Fe_Al in γ′-Ni3Al (Pm-3m) (doped with 25% iron) was studied in PBEsol+DMFT, where its maximum long-time d-shell magnetic moment in the paramagnetic phase equals 2.553 Bohr magnetons and its maximum instantaneous local moment of a d shell equals 2.781 Bohr magnetons.
Within DFT-PBEsol, a (11-20) film of BaSrPtSi (about 11 Å thick (on the ordered crystal's own axes), with La for the outermost Ba) is found to have an average nearest-neighbor distance ⟨d_NN⟩ of 2.755 Å, a thickness between the outermost atoms of 8.763 Å and a shortest interatomic distance between a substituted site and the remainder of the film of 2.917 Å.
monoclinic Ti4Si3Ge (P2/m) was studied in optB88-vdW, where its electronic DOS in a window of about ±0.4 eV centered on the Fermi energy equals 0.587 states/eV per atom.
tetragonal Nb4WMo5 (P4/mmm) was studied in SevenNet-0 (machine-learned potential), where its E_form equals -0.2 eV/atom.
A (10-10)-oriented surface of hexagonal YAgAl (P-62m) (18.6 Å slab) was studied in r²SCAN+SOC, where its electronic DOS in a window of about ±0.2 eV centered on the Fermi energy equals 0.652 states/eV per atom.
A (110)-oriented surface of monoclinic YAgSnTe3 (P21/m) (7.6 Å slab) was studied in DFT-r2SCAN, where its IP equals 5.2 eV.
A (010)-oriented surface of orthorhombic Ca2CdSb2 (Cmc21) (8.6 Å slab) was studied in HSE12+SOC, where its calculated lowest direct band-gap energy E_dir equals 1.092 eV.
orthorhombic CsFe2SbP (Cmcm) was studied in PET-OMat-S (machine-learned potential), where its elastic Debye temperature θ_D equals 215.2 K.